Calculated properties

compound & symmetry & functional & result \\
\hline
Pd2As2O7 & C2/m, #12 & DFT (r2SCAN) & field gradient Vzz (As) 13.4 ×10²¹ V/m²; field gradient's asymmetry (As) 0.57; quadrupole coupling size (As) 101 MHz; highest NQR line (As) 53.1 MHz \\
Mg2Ir3Zn & P63/mmc, #194 & DFT (r2SCAN) & field gradient Vzz (Mg) -0.78 ×10²¹ V/m²; field gradient's asymmetry (Mg) 0.00; quadrupole coupling size (Mg) 3.77 MHz; highest NQR line (Mg) 1.13 MHz; field gradient Vzz (Zn) -8.91 ×10²¹ V/m²; field gradient's asymmetry (Zn) 0.00 \\
NaPbO(AsO4) & C2/c, #15 & DFT (r2SCAN) & field gradient Vzz (Na) 1.43 ×10²¹ V/m²; field gradient's asymmetry (Na) 0.98; quadrupole coupling size (Na) 3.59 MHz; highest NQR line (Na) 2.06 MHz; field gradient Vzz (Pb) -42.5 ×10²¹ V/m²; field gradient's asymmetry (Pb) 0.12 \\
VO(SO4)·5H2O & Pmn21, #31 & r2SCAN+U+rVV10 & field gradient Vzz (V) 0.99 ×10²¹ V/m²; field gradient's asymmetry (V) 0.13; quadrupole coupling size (V) 1.25 MHz; highest NQR line (V) 0.267 MHz; field gradient Vzz (S) 1.28 ×10²¹ V/m²; field gradient's asymmetry (S) 0.75 \\
La2Rh3Ir2B4 & Fmmm, #69 & DFT (r2SCAN) & field gradient Vzz (La) 21.9 ×10²¹ V/m²; field gradient's asymmetry (La) 0.92; quadrupole coupling size (La) 109 MHz; highest NQR line (La) 21.3 MHz; field gradient Vzz (B) 0.77 ×10²¹ V/m²; field gradient's asymmetry (B) 0.49 \\
AgRhSnS3 & Cmcm, #63 & DFT (r2SCAN) & field gradient Vzz (Ag) -11.4 ×10²¹ V/m²; field gradient's asymmetry (Ag) 0.74; field gradient Vzz (Rh) 5.72 ×10²¹ V/m²; field gradient's asymmetry (Rh) 0.62; field gradient Vzz (Sn) -19.3 ×10²¹ V/m²; field gradient's asymmetry (Sn) 0.17 \\
Y2Ga12Al & P4/nbm, #125 & DFT (r2SCAN) & field gradient Vzz (Y) 2.16 ×10²¹ V/m²; field gradient's asymmetry (Y) 0.71; field gradient Vzz (Al) -0.76 ×10²¹ V/m²; field gradient's asymmetry (Al) 0.00; quadrupole coupling size (Al) 2.70 MHz; highest NQR line (Al) 0.809 MHz \\
La(SH)S & P21/m, #11 & DFT (r2SCAN) & field gradient Vzz (La) -2.30 ×10²¹ V/m²; field gradient's asymmetry (La) 0.05; quadrupole coupling size (La) 11.4 MHz; highest NQR line (La) 2.45 MHz; field gradient Vzz (H) 2.23 ×10²¹ V/m²; field gradient's asymmetry (H) 0.01 \\
RhCu3Al4 & P4/mmm, #123 & DFT (r2SCAN) & field gradient Vzz (Rh) 2.30 ×10²¹ V/m²; field gradient's asymmetry (Rh) 0.00 \\
SrPdAs2 & Cmcm, #63 & DFT (r2SCAN) & field gradient Vzz (Sr) 1.14 ×10²¹ V/m²; field gradient's asymmetry (Sr) 0.73; quadrupole coupling size (Sr) 8.40 MHz; highest NQR line (Sr) 1.34 MHz \\
InF3 (indium fluoride) & Pm-3m, #221 & DFT (r2SCAN) & field gradient Vzz (In) 0.00 ×10²¹ V/m²; field gradient Vzz (F) 14.2 ×10²¹ V/m²; field gradient's asymmetry (F) 0.00 \\
Rb5ErHfMo6O24 & R-3c, #167 & DFT (r2SCAN) & field gradient Vzz (Hf) -1.85 ×10²¹ V/m²; field gradient's asymmetry (Hf) 0.00; quadrupole coupling size (Hf) 151 MHz; highest NQR line (Hf) 32.3 MHz; field gradient Vzz (Mo) 3.42 ×10²¹ V/m²; field gradient's asymmetry (Mo) 0.22 \\